{"formula": "reaction MoH2Cp2* → MoH2(cyclo[CCHCHCHCH])(Cp)* + H* on Mo(110)", "xc": "optB88-vdW//rev-vdW-DF2", "remark": "this method puts whole depositions too far uphill; an adsorbate's ring lies on the surface, and has nearly left its metal", "reaction energy with each species adsorbed separately [eV]": -0.76}
{"formula": "N2* → 2 N* on Rh(100)", "xc": "r²SCAN+rVV10//rev-vdW-DF2", "remark": "not checked against measurements", "reaction energy with each species adsorbed separately [eV]": -0.47}
{"formula": "decomposition of surface-bound PFO to surface-bound PO and fluorine adatom on Pt(111)", "xc": "rev-vdW-DF2", "remark": "not checked against measurements", "reaction energy with each species adsorbed separately [eV]": 0.84}
{"formula": "amorphous SiO2 with 4.1×10¹⁴ OH/cm²", "case": "reaction O-H* + O-NbF4* → (O)2NbF3* + HF (later ligand exchange; following O-H* + NbF5 → O-NbF4* + HF; the grafted Nb is bonded to one O and one OH of the surface), surface supercell of 1.45 nm²", "xc": "rev-vdW-DF2//r²SCAN+rVV10", "remark": "not checked against measurements; one patch of a glass that a learned potential made", "reaction energy including product desorption [eV]": 1.31, "energy of reaction to the separated products, best of the sites examined [eV]": 1.10, "ΔE_rxn (adsorbed products, before desorption) [eV]": 1.10, "desorption energy of the gas-phase product [eV]": 0.21}